DFT results

adlayer of MoCp on Mo(111), periodic surface cell of 1.2 square nanometres / RPBE//rev-vdW-DF2 (remark: not checked against measurements) / average formation energy per adsorbate at a coverage of 0.8 nm⁻², relative to bulk Mo and gas-phase CH₄ and H₂: 4.63 eV / average formation energy per adsorbate at a coverage of 1.7 nm⁻², relative to bulk Mo and gas-phase CH₄ and H₂: 4.83 eV / average formation energy per adsorbate at a coverage of 2.5 nm⁻², relative to bulk Mo and gas-phase CH₄ and H₂: 5.14 eV / average formation energy per adsorbate at a coverage of 3.3 nm⁻², relative to bulk Mo and gas-phase CH₄ and H₂: 5.31 eV
MeCp overlayer on Ir(211), periodic surface cell of 1.09 square nanometres / optB88-vdW//rev-vdW-DF2 (remark: not checked against measurements; a forced packing, past saturation) / integral formation energy per adsorbate at 3.7 nm⁻², CH₄(g)/H₂(g) references: 4.82 eV
an adlayer of dmap on Ni/Si-terminated NiSi(111), 1.16 nm² cell, dmap: 1-dimethylamino-2-propoxide / optB88-vdW//rev-vdW-DF2 (remark: not checked against measurements; may be far too high, as forms that rebuild the surface were set aside) / E_form per adsorbate (average), coverage 5.2 nm⁻², gas-phase references CH₄, H₂O, NH₃ and H₂: 4.60 eV
C adlayer on the Si-terminated Mo₃Si(110) surface, periodic surface cell of 1.35 square nanometres / r2SCAN+rVV10//rev-vdW-DF2 (remark: not checked against measurements; lies above a mixture of thinner and denser layers in rev-vdW-DF2) / integral formation energy per adsorbate at 3.0 nm⁻², CH₄(g)/H₂(g) references: 2.69 eV
NH₂(ads) on Ru(101̄1), periodic surface cell of 0.93 square nanometres / r2SCAN+rVV10//rev-vdW-DF2 / integral formation energy per adsorbate at 1.1 nm⁻², NH₃(g)/H₂(g) references: -1.08 eV / integral formation energy per adsorbate at 4.3 nm⁻², NH₃(g)/H₂(g) references: -1.06 eV / integral formation energy per adsorbate at 7.6 nm⁻², NH₃(g)/H₂(g) references: -0.90 eV / integral formation energy per adsorbate at 9.7 nm⁻², NH₃(g)/H₂(g) references: -0.84 eV / integral formation energy per adsorbate at 10.8 nm⁻², NH₃(g)/H₂(g) references: -0.71 eV / integral formation energy per adsorbate at 11.9 nm⁻², NH₃(g)/H₂(g) references: -0.54 eV
OH adsorbed on Al/Rh-terminated RhAl(110), periodic surface cell of 1.01 square nanometres / RPBE//rev-vdW-DF2 (remark: not checked against measurements; the surface itself rearranges; may be far too high, as forms that rebuild the surface were set aside) / integral formation energy per adsorbate at 15.8 nm⁻², H₂O(g)/H₂(g) references: -0.10 eV
an adlayer of atomic I on Si-terminated C49-TiSi2(021) (axes a < c < b), 1.36 nm² cell / r2SCAN+rVV10//rev-vdW-DF2 (remark: not checked against measurements) / adsorbate formation energy averaged over the layer, 0.7 nm⁻², with the chemical potential set by I2(g): -1.84 eV / adsorbate formation energy averaged over the layer, 1.5 nm⁻², with the chemical potential set by I2(g): -1.83 eV / adsorbate formation energy averaged over the layer, 2.2 nm⁻², with the chemical potential set by I2(g): -1.80 eV / adsorbate formation energy averaged over the layer, 2.9 nm⁻², with the chemical potential set by I2(g): -1.72 eV / adsorbate formation energy averaged over the layer, 3.7 nm⁻², with the chemical potential set by I2(g): -1.68 eV / adsorbate formation energy averaged over the layer, 5.9 nm⁻², with the chemical potential set by I2(g): -1.59 eV
N(ads) layer on the Mo/Si-terminated (110) facet of tetragonal MoSi₂, periodic surface cell of 1.25 square nanometres / r2SCAN+rVV10//rev-vdW-DF2 (remark: not checked against measurements; the surface itself rearranges) / adsorbate formation energy averaged over the layer, 5.6 nm⁻², with the chemical potential set by N₂(g): -0.88 eV / adsorbate formation energy averaged over the layer, 8.0 nm⁻², with the chemical potential set by N₂(g): -0.69 eV